Computed values

[r²SCAN ΔSCF on r²SCAN+rVV10 geometries] bare Co(0001), surface Co atom (bonded to 9 Co, and to Cl of the adsorbate; 0.1 Å above the adsorbate-free surface's top heavy atom; one of 3 alike) beside adsorbed atomic Cl, coverage 1.19 per nm² (remark: its calibration, in a metal, may not carry over; about the mean of a spin-split line): core-level Co 2p3/2 binding energy (from the Fermi level, calibrated to one measured line) = 778.25 eV